When the reaction MoHCp(CO)3* → MoH(CO)3* + (Cp)* on Mo(110) precovered with 1.7 (Cp) per nm² (1.75 nm² cell) is calculated with harmonic transition-state theory on rev-vdW-DF2 (remark: this method missed its lab check on clean surfaces' barriers; only an estimate, as no saddle converged; may be too fast, as any rise to the separated fragments isn't counted), the log10 of the reaction probability per collision from the gas (300 °C, if the layer doesn't block it) is 0.0. When vacancy-mediated cadmium diffusion in Ti₂AlN (P6₃/mmc) (on Al's site, paired with a vacancy of Al) is calculated with RPBE on r2SCAN geometries (remark: the same calculation in r2SCAN missed its lab check), the activation energy of diffusion at a fixed vacancy concentration is 0.64 eV. We ran LAK on r2SCAN geometries on an O atom (bonded to 2 In and 2 Ga at 1.85 to 2.28 Å) in amorphous In-Ga-Zn oxide (In:Ga:Zn = 3:1:1) (defect-free, quenched sample 5) (remark: such values missed their lab check; a learned potential made the glass) and found that its quadrupole coupling C_Q of ¹⁷O is 2.28 MHz. When Ir(acac)(CO)₂ adsorbed on Ir(111) precovered with 7.4 O per nm² (1.61 nm² cell, acac: acetylacetonate) is calculated with rev-vdW-DF2 (remark: this method missed its lab check on clean surfaces), the adsorption energy (negative if bound) is -1.84 eV and the change in adsorption energy from the clean surface (positive if weaker) is 1.14 eV.